Computed values

Li on Ga's site next to interstitial Li in wurtzite GaN (P63mc) (charge +1, spin 1, about Cs symmetry, nucleus: Ga with 4 N at 1.91 to 2.00 Å and 1 Li at 2.48 Å, 2.0 Å from the atom with the most spin) was studied in PBEsol on HSE06 geometries, where its nuclear quadrupole coupling constant (NQCC) of gallium-69 equals 18.0 MHz and its local spin population from Voronoi analysis equals 0.002 electrons.

Within PBEsol on HSE06 geometries, a Mg_{Ga}-S_{O} pair in beta-Ga2O3 (No. 12) (charge 0, spin 1/2, on the O site with 3 Ga at a mean 1.91 Å and the Ga site with 6 O at a mean 2.00 Å, about C1 symmetry, nucleus: Ga with 3 O at 1.81 to 1.83 Å and 1 S at 2.21 Å, 2.21 Å from the atom with the most spin) (remark: this charge is never the stable one) is found to have a nuclear quadrupole coupling constant (NQCC) of gallium-69 of 21.7 MHz and a local spin population from Voronoi analysis of 0.003 electrons.